Compound	System	Theory	Remark	Result
bare cubic TaN(100), distorted	surface Ta atom (bonded to 5 N, and to Cl of the adsorbate; 0.6 Å below the adsorbate-free surface's top heavy atom; one of 4 alike) beside intact adsorbed HfCl4, coverage 0.65 per nm²	r²SCAN+rVV10	the thin slab distorts; the surface is metastable, as it has a lower form	minimum Ta–N bond length 2.21 Å; maximum bond distance r_max(Ta–N) 2.30 Å; interatomic distance of the Ta-Cl bond (substrate to adsorbate) 2.53 Å
gaseous (tert-butylimido)tris(diethylamido)tantalum (Ta(NtBu)(NEt2)3)	Ta atom (bonded to 4 N), isolated molecule	r²SCAN+rVV10	-	minimum Ta–N bond length 1.78 Å; maximum bond distance r_max(Ta–N) 2.01 Å
Ir(111), with a quarter layer of O in fcc hollows (2×2)	Ta atom (in C10H28N5Ta; bonded to 5 N, and to O of the surface) of reacted Ta(NMe2)5 (split into C10H28N5Ta (on Ir and O) and 2 × H (on Ir)), coverage 0.98 per nm²	r²SCAN+rVV10	other products may be lower	minimum Ta–N bond length 2.00 Å; maximum bond distance r_max(Ta–N) 2.44 Å; Ta–O bond length to the surface 1.99 Å; vertical offset Δz from the highest non-H atom of the pre-adsorption surface 2.4 Å
OH-terminated α-cristobalite SiO2(101) bearing 4.9 single Si–OH groups per square nanometer	Ta atom (in C10H31N5Ta; bonded to 5 N, and to O of the surface) of reacted Ta(NMe2)5 (turned into C10H31N5Ta (with H from the slab, on O)), coverage 0.61 per nm²	r²SCAN+rVV10	other products may be lower	minimum Ta–N bond length 2.04 Å; maximum bond distance r_max(Ta–N) 2.44 Å; Ta–O bond length to the surface 2.01 Å; vertical offset Δz from the highest non-H atom of the pre-adsorption surface 2.0 Å
bare CoSi2(111), ending in a Si-Co-Si trilayer	Ta atom (in C8H24N4Ta; bonded to 4 N, and to Co and Si of the surface) of reacted Ta(NMe2)5 (split into C8H24N4Ta (on Co and Si) and C2H6N (on Si)), coverage 0.91 per nm²	r²SCAN+rVV10	other products may be lower	minimum Ta–N bond length 1.97 Å; maximum bond distance r_max(Ta–N) 2.45 Å; Ta–Co bond length to the surface 2.77 Å; Ta–Si bond length to the surface 3.01 Å; vertical offset Δz from the highest non-H atom of the pre-adsorption surface 2.5 Å